{"formula": "oxygen vacancy with incorporated nitrogen near the interface between amorphous HfO2 and the amorphous SiO2 beneath it", "case": "2.0 Å into the a-HfO2 from interface 1", "xc": "HSE06", "remark": "one site in one model; the passivant doesn't stay bonded at the defect; this method missed its lab check", "isotropic 14N hyperfine parameter at the most spin-polarized atom in charge state +4 [MHz]": 17.1}